Computed values

crystal; symmetry; method; largest atomic moment [μB]; magnetisation [T]; lead of parallel spins over the best other order [meV per magnetic atom]
Zn3FeO4; I-42m; DFT-r2SCAN; 3.33; 0.00; -1